Calculated properties

[DD-PBE0 on HSE06 geometries] rutile SnO2, Y substituting for Sn, charge 0, spin 1/2, about Cs symmetry, nucleus: Sn with 6 O at 2.06 to 2.08 Å, 4.74 Å from the atom with the most spin, mean of 2 alike (remark: the isotropic part lacks core polarization): Fermi contact term of the ¹¹⁹Sn hyperfine interaction = 19.0 MHz, ¹¹⁹Sn dipolar hyperfine coupling T (A∥ = a_iso + 2T) = -0.95 MHz
[PBEsol] Ge in Fd-3m, ordered P-for-Ge substitution (1 per 16 Ge sites), R3m Ge15P cell, zero net charge, [111] tensile loading, transverse and shear stresses relaxed: true tensile stress at 1% strain = 0.93 GPa, true tensile stress at 2.5% strain = 2.47 GPa, true tensile stress at 5% strain = 4.97 GPa, true tensile stress at 7.5% strain = 7.27 GPa, true tensile stress at 10% strain = 9.22 GPa, true tensile stress at 12.5% strain = 10.7 GPa
[r2SCAN] In-Zn-O in the amorphous phase (In:Zn at. ratio 1:3), O atom (bonded to 3 In and 1 Zn; to 2 In and 2 Zn without the defect; 3.13 Å from the defect) at an O vacancy holding one H (charge +1; as H on metal; the missing O was bonded to 3 In and 1 Zn; nearest metals In at 2.0 Å, In at 2.3 Å, Zn at 2.6 Å, In at 2.7 Å and In at 3.6 Å) (remark: such values missed their lab check; a learned potential made the glass; the sign means little, as η is near 1): nuclear quadrupole coupling constant C_Q of ¹⁷O = -2.95 MHz, quadrupolar asymmetry = 0.95
[PBEsol on r²SCAN geometries] TaN in P-62m, dissolved Ca, rich limits set by the pure elements or spontaneous vacancies, ignoring other compounds (remark: the same calculation in r2SCAN missed its lab check; may not be converged with the cell's size; this route is in doubt): equilibrium activation energy for diffusion by the Ta vacancy mechanism, relative to its most stable site (Ta-rich limit) = 7.26 eV, equilibrium activation energy Q for diffusion via Ta vacancies in the N-rich limit, measured from its lowest-energy site = 4.57 eV
[r²SCAN+rVV10//rev-vdW-DF2] adsorbed SiH3CH3 on a NiSi(111) surface terminated by nickel and silicon and already carrying 1.9 acetylacetonate ligands per square nanometer, 1.54 nm² cell, acac: acetylacetonate (remark: the same calculation in rev-vdW-DF2 missed its lab check on clean surfaces; the clean surface's cell may differ in width): change in adsorption energy relative to the clean surface (positive = weaker binding) = -0.02 eV
[LAK on r²SCAN geometries] V-doped ZnO (P63mc, 2.78% of Zn sites substituted, 1.2×10²¹ cm⁻³), periodically repeated neutral dopants, lattice constants fixed at the undoped r2SCAN values, no SOC (remark: not checked against measurements): Fermi-surface band velocity as a fraction of the undoped band's, corrected for folding by the dopant superlattice = 0.98, fraction of spectral weight remaining in the unfolded band at the Fermi surface (FS) = 96 %, V contribution to the band at the Fermi level = 2.7 %, wavefunction weight of the undoped band on the replaced atom at k_F = 1.2 %
[ωB97X-D3(BJ)] gaseous Si(NH2)3(CH(C(CH2)(CH3))2): μ_tot = 1.09 D
[r²SCAN+rVV10] galena (PbS) in Fm-3m, P substituting for Pb: closest phosphorus–sulfur distance, charge state +1 = 2.15 angstrom, P off-site displacement, q = +1 = 0.56 angstrom
[PBEsol ΔSCF on r²SCAN+rVV10 geometries] bare monoclinic ZrO2(-111), S atom (in C4H9S; bonded to C, and to Zr of the surface; accepting an H bond from O) of reacted BuSH (split into C4H9S (on Zr) and H (on O)), coverage 0.75 per nm² (remark: not checked against measurements; other products may be lower): core-level S 2p3/2 binding-energy shift (relative to S bonded to H and C in gaseous BuSH) = -2.56 eV
[harmonic transition-state theory on r²SCAN+rVV10//rev-vdW-DF2] the reaction CH3C(C)CH2* → CH3C(C)CH* + H* on Al/Ru-terminated RuAl(110) (remark: the same calculation in rev-vdW-DF2 missed its lab check on barriers; the slab's lower magnetic state isn't used): log10 of the forward rate constant in s⁻¹ at 200 °C = 8.2, log10 of the forward rate constant in s⁻¹ at 300 °C = 9.0, log10 of the forward rate constant in s⁻¹ at 400 °C = 9.5, 300 °C reverse rate constant per site at unit coverages, log10(k/s⁻¹) = 6.5
[r²SCAN+rVV10] Ce-substituted Pca2₁ Hf0.5Zr0.5O2, 12.5% of cation sites, epitaxial constraint: polar phase (111), biaxial strain 0%, orientation of lowest energy for this phase, 1 SQS, Hf14Zr14Ce4O64: average Bader charge of Ce = 2.41 e, average Bader charge of Hf = 2.73 e, average Bader charge of Zr = 2.69 e, average Bader charge of O = -1.34 e
[ωB97M-V/SMD//B3LYP-D4] Si-Si oxidation in SiHF2-SiH3 (Si cluster model) by aqueous H2O2 + HF, 3 additional explicit water molecules, 1 M preassociated etchant, stepwise oxidation (remark: this method missed its lab check): electronic energy change on forming the reactant complex from the isolated reactants = -31.1 kJ/mol, electronic energy of TS1 (Si–O bond formation and H transfer) relative to the separated reactants = -14.6 kJ/mol, electronic energy of the adduct intermediate relative to the separated reactants = -18.3 kJ/mol, electronic energy of the second transition state relative to the separated reactants (2 Si-O bonds form, Si-Si breaks and O-O breaks) = 11.5 kJ/mol, electronic energy of the product complex relative to the isolated reactants = -618.7 kJ/mol
[ωB97M-V/SMD//B3LYP-D4 with no outer waters] [Pb(C6H5O2)(H2O)2]+ in water, distorted seesaw, singlet, ligand bound by 1 phenolic O and 1 phenolic OH, protonated at coordinated phenolic O; ligand, in any protonation state: catecholate: intrinsic atomic orbital (IAO) charge of the Pb atom = 1.35 e, summed intrinsic-atomic-orbital charge over the catecholate ligand = -0.60 e, mean IAO fragment charge per aquo ligand = 0.13 e, intrinsic atomic orbital (IAO) charge of the most positive hydrogen = 0.430 e
[HISS] Si dangling bond bonded back to two Si atoms and one O atom near the interface between SiO2 and Si(001), model 3, 0.7 Å into the Si from interface 2, total charge -1, reaction: Si-H → H in one of that atom's back bonds (remark: one path at one site in one model; a carrier stays in the bands, so the reacting atoms have another charge; the same calculation in HSE06 missed its lab check): forward activation energy = 2.17 eV, reverse activation energy = 0.11 eV, reaction energy = 2.07 eV
[rev-vdW-DF2] Co/Si-terminated CoSi2(110) with adsorbed CoH(PF3)3: net charge of the adsorbed species by Bader analysis = -0.45 e, ΔWF on adsorption, 1.62 nm² per adsorbate = 0.30 eV, highest harmonic vibrational frequency of the adsorbate = 1423 cm-1
[PBEsol on HSE06 geometries] sapphire (Al2O3), Ta substituting for Al, charge -3, spin 1/2, about C1 symmetry, nucleus: Ta with 6 O at 2.10 to 2.24 Å, part of the defect and with the most spin (remark: transition-metal guests' couplings missed their lab check; this charge is never the stable one; much of the isotropic part may be the PAW potential's error; the PAW potential made test molecules' isotropic parts too large; the orbital term is left out, and may be large; the isotropic part lacks core polarization): ¹⁸¹Ta isotropic hyperfine constant a = -107 MHz